DFT results

According to optB88-vdW, the rhombohedral IrLaAs2 (11-20) surface in R-3m, No. 166 (film 8.1 angstroms in thickness) has a calculated E_g of 0.00 eV.